{"formula": "single ruthenium adatom on Cu(100) whose surface layer is a quarter Ag", "xc": "transition-state theory on RPBE with r²SCAN+rVV10's prefactor", "remark": "not checked against measurements; the adatom is metastable, as it's lower once it enters or rearranges the surface; the added element's arrangement is assumed", "jump rate per path along the easiest diffusion direction at 25 °C [s⁻¹]": 89, "jump rate per path along the easiest diffusion direction at 100 °C [s⁻¹]": 12000, "jump rate per path along the easiest diffusion direction at 250 °C [s⁻¹]": 3.5e+06, "jump rate per path along the easiest diffusion direction at 400 °C [s⁻¹]": 8e+07}